{"formula": "a (101) superlattice of rutile TiO2 and GeO2", "case": "2 and 2 cation planes in turn, stress-free", "xc": "r2SCAN+rVV10", "remark": "not checked against measurements", "ΔE relative to 0.5 TiO₂ (rutile) + 0.5 GeO₂ (rutile) [meV per formula unit]": 61.7}